Task: estimate the PET-OMAD-S (machine-learned potential) result for Mo2ZrTiSi4 (Pm).
Answer: wavenumber of the lowest-lying optical phonon at the Brillouin zone centre (negative if imaginary) 141.1 cm-1